r²SCAN gives GaNi6Co in P4/mmm a nearest neighbours (Co–Ni) of 2.46 Å, a nearest neighbours (Ni–Ni) of 2.46 Å and a nearest neighbours (Ni–Ga) of 2.48 Å.
r2SCAN+rVV10 gives NbHf3S8 in R-3m a states at the Fermi level of 0.18 per eV per atom.